Compound	Space group	Theory	Formation energy per atom [eV per atom]
beryllium tin lead antimonide Be2SnPbSb4	I-4, #82	PET-OMAD-S (machine-learned potential)	0.09